compound; symmetry; system; functional; remark; result
HfSiO4; I41/amd; Sb on Hf's site, net spin 1 μB at charge -4 and 0 μB at charge -5; HISS; "one charge is never the lowest (negative U); it has rearranged away from the named sites; an unsure charge correction"; "generalised configuration coordinate offset ΔQ between the -4 and -5 charge states 3.03 amu^½ Å; ΔR_max between charge states -4 and -5 0.22 Å"
short-circuited RuAl(110)/Hf0.5Zr0.5O2(001)/RuAl(110) capacitor with a ferroelectric Pca2_1 film; -; film 8 cation planes thick, ordered alloy, RuAl (CsCl type) coherently strained to the film, abrupt single-domain model, polarization relative to cubic fluorite, top interface with 1/2 H added per outermost cation, polarized toward the top interface; HSE06 band edges on the r2SCAN+rVV10 line-up; this method missed its lab check; "electron barrier height for polarization directed away from the interface 2.06 eV; Φ_n (P pointing toward the interface) 2.32 eV; φ_Bp at the interface where P points from the electrode into the film 3.71 eV; Schottky barrier for holes Φ_Bp (P toward the contact) 3.45 eV"
2H-MoS2 (P63/mmc) substitutionally doped with niobium to 5.8×10²⁰ cm⁻³ (3.12% of the molybdenum sites); -; layered crystal in bulk form, neutral dopant superlattice, r2SCAN+rVV10 cell parameters of the undoped host, SOC excluded; LAK on r2SCAN+rVV10 geometries; not checked against measurements; scattering potential of the dopant for valence band holes (product of cell volume and r.m.s. matrix element, wave vector change 0.57 Å⁻¹, 0.48 eV from the band edge) 86 eV Å³
zinc-blende gallium arsenide; No. 216; antisite arsenic on the gallium sublattice paired with hydrogen at an interstitial site, net spin moment: 1 μB for charge 0, 0 μB for charge -1; HSE06; "one charge is never the lowest (negative U); such energies were too low in their lab check"; "vertical PL energy, conduction band electron captured by the defect at q = 0 0.16 eV; vertical optical ionization energy, electron to the conduction band, initial charge state -1 0.37 eV; E_em^vert (h⁺ capture, initial q = -1) 0.98 eV; Franck-Condon photoionization energy for hole release from charge 0 1.19 eV"
bilayer of GaSe-type Ga2SSe (Se-Ga-Ga-S from the bottom) on SnS2 in AbC AbbA stacking; -; stacking notation starts at the bottom, capitals mark anions, common in-plane lattice imposed on the layers; LDA; not checked against measurements; "d_int (distance between the layers' facing atomic planes) 2.928 Å; ΔV (top vacuum − bottom vacuum) -101.7 mV; rigid-layer shear mode frequency 19.0 cm⁻¹; interlayer breathing mode of rigid layers 29.5 cm⁻¹"
bare Ge(100) p(2×2) surface with tilted dimers; -; "Cl atom (in Cl3Ti; bonded to Ti, and to Ge of the surface) of the adsorbed product of the step TiCl4 → TiCl3* + Cl*, adsorbate coverage of 0.78 per nm²"; HSE06 ΔSCF on r2SCAN+rVV10 geometries; "not checked against measurements; the product may have lower forms"; Cl 2p3/2 binding energy minus that of Cl bonded to Ti in gaseous TiCl4 -2.07 eV
interstitial oxygen near the interfaces of a HfO2/SiO2 bilayer dielectric on Si(001); -; 0.1 Å into the amorphous SiO2 from interface 2, the first interface of SiO2 with HfO2, bonded to 1 Hf + 1 O + 1 Si at charge 0, bonded to 1 Hf + 1 Si at charge -2; r2SCAN; "one site in one model; shallow levels aren't counted; the defect moves or rebonds away from this site; its depth differs with its charge"; stable charge q for E_V ≤ E_F ≤ E_C of Si -2 e
additional titanium atom in the amorphous SiO2 matrix; -; q = 0 e, averaged over the simulation cells; DD-PBE0 on r2SCAN geometries; "not checked against measurements; a learned potential made the glass; may be too low, as a lower state was found; a lower path may be missing; a saddle is unconfirmed"; activation barrier for moving 10 Å from the ground-state site 3.05 eV
Ru at the Σ3 (112)[1-10] symmetric tilt grain boundary of bcc W; -; on the W site under the strongest compression, 1 solute/0.74 nm²; r2SCAN; this method missed its lab check; solute segregation energy, referenced to a substitutional site in bulk W (negative values favour segregation) -0.24 eV
Si(111), with one H on each top Si atom, then modified (H replaced by I: 2.6 per nm²); -; recoil ejection of I from the surface, kick along the outward normal to the I atom, which has 1 I-Si bond to the surface and is outermost, 1.15 nm² cell at 0 K; r2SCAN; this method missed its lab check on differences between elements' cohesive energies; frozen-geometry removal energy E_rem of neutral I 3.09 eV
α-cristobalite SiO2(101) surface with 4.9 single silanol groups per nm²; -; "gain peak (mostly the antisymmetric C-H stretch of CH3 bonded to N; the lower in wavenumber of 2 such) in the infrared difference spectrum (after less before, reacting groups only, field normal to the surface, 20 cm-1 line width) of the step Hf-O-H* + Hf(NMe2)4 → Hf-O-Hf(NMe2)3* + HNMe2 (earlier: HfCl4 binds at O-H and loses Cl as HCl, then H2O replaces the grafted group's Cl with OH, releasing HCl (three times)), 1.6 nm² per periodic cell"; r2SCAN+rVV10; "not checked against measurements; the product may have lower forms"; IR band strength gained per cell, quoted for a single line with the same peak height 57 km/mol
β-Si3N4(0001) with 6.0 NH2/nm² and 6.0 NH/nm²; -; "band of the bend of CH bonded to two C (the 3rd highest in wavenumber of 9 such; 2 modes per cell) at the reacting site after the step N-H* + SiPh(OMe)3 → N-SiPh(OMe)2* + MeOH, 1.5 nm² per periodic cell"; PBEsol; "such values missed their lab check in r2SCAN+rVV10; the product may have lower forms"; intensity-weighted average harmonic wavenumber 1161 cm⁻¹